According to GGA-PBE, a two-dimensional crystal of Cd2SbI (remark: doubtful) has an EA of 3.93 eV.
At the PBE0@PBE level, a two-dimensional crystal of WSSe (+3% uniaxial strain in its plane, at right angles to a shortest lattice vector) shows an EA of 3.23 eV.
At the DFT-LDA level, a two-dimensional crystal of TiHfS4 shows an EA of 5.88 eV.
At the HSEsol level, a sheet of ZnBi2S4 shows an EA of 4.69 eV.